{"compound": "In2Al3Sb5", "space_group": "Imm2", "method": "DFT-PBEsol", "lowest optical phonon at the zone centre (negative if imaginary) [cm⁻¹]": 37.97}